Rb6Be8O11 (#2); r2SCAN; CBM effective mass: 0.52 m0
NaCrP2O7 (#14); r2SCAN+U; CBM effective mass: 6.70 m0
K2Cu(SeO4)2 (#2); r2SCAN; CBM effective mass: 11.00 m0
Sm3ReO7 (#38); r2SCAN; CBM effective mass: 5.90 m0
CaPbSiO5 (#15); r2SCAN; CBM effective mass: 0.56 m0
N2H9InP2O8 (#43); r2SCAN; CBM effective mass: 0.47 m0
C2H6ClCuN7 (#14); r2SCAN+rVV10; CBM effective mass: 36.00 m0
morinite (NaCa2Al2(PO4)2(OH)F4·2H2O); r2SCAN; CBM effective mass: 0.53 m0
Tl2CuHgCl6 (C2/m); r2SCAN+rVV10; CBM effective mass: 4.40 m0
C17H12F3NO2 (#2); r2SCAN+rVV10; CBM effective mass: 7.80 m0
HfZrSi2O8 (I-4m2); r2SCAN; CBM effective mass: 2.50 m0
RbNa2GaI4 (#10); r2SCAN+rVV10; CBM effective mass: 0.56 m0
YAuTe2 (Ima2); r2SCAN+rVV10; CBM effective mass: 0.16 m0
Ba2CuSn2F14 (#15); r2SCAN; CBM effective mass: 24.00 m0
Ba2NdMoO6 (#12); r2SCAN+U; CBM effective mass: 1.00 m0
Sr4TiN4 (#2); r2SCAN; CBM effective mass: 0.53 m0
Ag4IBr3 (#121); r2SCAN+rVV10; CBM effective mass: 0.23 m0
MnAl2Se2S2 (#5); r2SCAN; CBM effective mass: 2.30 m0
C21H14N2O3 (P21); r2SCAN+rVV10; CBM effective mass: 22.00 m0
MgMnAu2O6 (C2/c); r2SCAN+U; CBM effective mass: 3.50 m0
BaSiO3 (#2); r2SCAN; CBM effective mass: 0.52 m0
Ag2TeCl6 (#148); r2SCAN+rVV10; CBM effective mass: 2.10 m0
BaMgPF (#129); r2SCAN; CBM effective mass: 0.55 m0
Li2CuPdO4 (#10); r2SCAN; CBM effective mass: 0.84 m0